Calculated properties

According to r²SCAN, a 2D sheet of ordered Hf0.5Zr0.5S2 (+1.5% biaxial strain in its plane) has a calculated band gap Eg of 1.74 eV.
At the GGA-PBEsol level, TiPt3Al2 (P-3m1) shows a calculated band gap Eg of 0.00 eV.
According to GGA-PBEsol, Sn2GeSiO8 (C2) has a calculated band gap Eg of 2.59 eV.
According to HSE, HfSi3C4 (P3m1) (at 6 GPa) has a calculated band gap Eg of 1.55 eV.
According to DFT-LDA, YSc2In2N5 (Imm2) (+1% uniaxial strain along [100]) has a calculated band gap Eg of 0.86 eV.
According to GW (G0W0@PBE), AgCuO (Cmcm) (+3% biaxial strain in the (100) plane) has a calculated band gap Eg of 1.52 eV.
According to TPSS, Nb2MoReS8 (Pmm2) (+0.8% uniaxial strain along [100]) has a calculated band gap Eg of 0.00 eV.
At the GW (G0W0@PBE) level, oldhamite (calcium sulfide) (+2.25% shear strain between [110] and [001]) shows a calculated band gap Eg of 4.12 eV. In experiments on unstrained CaS (NaCl type, Fm-3m), the band gap is 4.43 eV (single crystal, 2 K, indirect, X conduction band to Gamma valence band).
According to DFT-LDA, Ge4SSe2Te (Pm) has a calculated band gap Eg of 0.62 eV.
At the WC level, Cd3MgS3Se (P3m1) shows a calculated band gap Eg of 1.21 eV.
At the PBE+D3 level, GaAl6N7 (R3m) (at 10 GPa) shows a calculated band gap Eg of 2.77 eV.
At the GGA-PBEsol level, Sn4S2SeTe (C2/m) shows a calculated band gap Eg of 0.00 eV.